Calculated properties

Formula & Symmetry & Functional & Remark & Result \\
\hline
scheelite-type NaTcO4 & - & r2SCAN & - & r2SCAN-calculated ε_inf 3.17 \\
monoclinic Cu2PSe3 & P2_1/c & r2SCAN+rVV10 & with most of the surface rearranged & area-averaged γ of the equilibrium crystal shape (ECS) 0.27 J/m²; largest {hkl} Wulff area fraction 30 %; ECS flatness 1.14; elongation of the equilibrium morphology 1.33; Wulff crystal sphericity 0.87; E_form (5 nm NP) -0.022 eV atom⁻¹ \\